DFT results

DFT (PBEsol) predicts that Au_5 on clean tetragonal W2N(001) (β-Mo2N structure) (lowest-energy isomer identified, without surface reaction) (remark: the same calculation in r2SCAN+rVV10 missed its lab check; the surface is metastable, as it has a lower form) has a cluster binding energy per atom vs. separated adatoms on the surface (positive = bound) of -0.01 eV, a binding energy of one atom to the rest of the adsorbed cluster, relative to an isolated adatom (positive if bound) of 0.39 eV, an E_form per atom (vs. bulk metal) of -0.45 eV, a binding energy per atom relative to free atoms (positive = bound) of 4.19 eV and an energy to split into supported clusters of 3 and 2 atoms of 1.79 eV.

DFT (PBEsol) gives a 5-atom Bi cluster on monolayer WSe2 (lowest form found, unreacted with the surface) (remark: the same calculation in r2SCAN+rVV10 missed its lab check) a cluster binding energy per atom vs. separated adatoms on the surface (positive = bound) of 2.09 eV, a binding energy of one atom to the rest of the adsorbed cluster, relative to an isolated adatom (positive if bound) of 1.56 eV, a binding energy per atom relative to free atoms (positive = bound) of 2.35 eV and an energy to split into supported clusters of 3 and 2 atoms of 2.48 eV.

r2SCAN+rVV10 gives Mn_6 cluster on low-cristobalite SiO2(101) with 4.9 single silanol groups per square nanometre (lowest-energy isomer identified, without surface reaction) (remark: this method missed its lab check; may include a change of the surface itself; a much lower form may have been missed; rests on an intact structure that is metastable against reacting with the surface; its magnetic state differs between methods) a cluster binding energy per atom vs. separated adatoms on the surface (positive = bound) of 1.08 eV, a binding energy per atom relative to free atoms (positive = bound) of 1.52 eV, an energy to split into supported clusters of 4 and 2 atoms of 2.49 eV and an energy to split into supported clusters of 3 and 3 atoms of 3.10 eV.

r2SCAN+rVV10 predicts that the clean Ta-terminated θ-TaN(0001) surface with an adsorbed Ni_6 cluster (lowest-energy isomer identified, without surface reaction) (remark: this method missed its lab check; the program warned about an electronic state; the slab's magnetism may be an artefact) has a cluster binding energy per atom vs. separated adatoms on the surface (positive = bound) of 0.15 eV, a binding energy of one atom to the rest of the adsorbed cluster, relative to an isolated adatom (positive if bound) of 0.44 eV, an E_form per atom (vs. bulk metal) of -0.27 eV, a binding energy per atom relative to free atoms (positive = bound) of 5.12 eV, an energy to split into supported clusters of 4 and 2 atoms of 0.68 eV and an energy to split into supported clusters of 3 and 3 atoms of 0.63 eV.

RPBE gives W 4-atom cluster supported on TiN(111) with a complete F layer occupying the next layer of N sites (lowest-energy isomer identified, without surface reaction) (remark: the same calculation in r2SCAN+rVV10 missed its lab check; a larger cell may hold a lower, longer shape; rests on an intact structure that is metastable against reacting with the surface; a lower structure may have been missed; an idealized termination) a cluster binding energy per atom vs. separated adatoms on the surface (positive = bound) of 3.59 eV, a binding energy of one atom to the rest of the adsorbed cluster, relative to an isolated adatom (positive if bound) of 5.05 eV, an E_form per atom (vs. bulk metal) of 4.03 eV, a binding energy per atom relative to free atoms (positive = bound) of 3.62 eV and an energy to split into supported clusters of 2 and 2 atoms of 5.53 eV.

r2SCAN+rVV10 predicts that a 4-atom Ag cluster on Si(111), with one H on each top Si atom (lowest form found, unreacted with the surface) (remark: this method missed its lab check; rests on an intact structure that is metastable against reacting with the surface) has a cluster binding energy per atom vs. separated adatoms on the surface (positive = bound) of 0.96 eV, a binding energy of one atom to the rest of the adsorbed cluster, relative to an isolated adatom (positive if bound) of 1.39 eV, an E_form per atom (vs. bulk metal) of 1.58 eV, a binding energy per atom relative to free atoms (positive = bound) of 1.59 eV and an energy to split into supported clusters of 2 and 2 atoms of 1.27 eV.

DFT (PBEsol) predicts that a 2-atom gold nucleus on the clean α-Al2O3(0001) surface (lowest-energy isomer identified, without surface reaction) (remark: the same calculation in r2SCAN+rVV10 missed its lab check; the flat form isn't level) has a cluster binding energy per atom vs. separated adatoms on the surface (positive = bound) of 1.22 eV, a binding energy of one atom to the rest of the adsorbed cluster, relative to an isolated adatom (positive if bound) of 2.45 eV, an E_form per atom (vs. bulk metal) of 1.50 eV and a binding energy per atom relative to free atoms (positive = bound) of 2.23 eV.

RPBE gives Ag4/Mo(110) (lowest-energy isomer identified, without surface reaction) (remark: the same calculation in r2SCAN+rVV10 missed its lab check) a cluster binding energy per atom vs. separated adatoms on the surface (positive = bound) of 0.04 eV, a binding energy of one atom to the rest of the adsorbed cluster, relative to an isolated adatom (positive if bound) of 0.09 eV, an E_form per atom (vs. bulk metal) of -0.28 eV, a binding energy per atom relative to free atoms (positive = bound) of 2.30 eV and an energy to split into supported clusters of 2 and 2 atoms of 0.09 eV.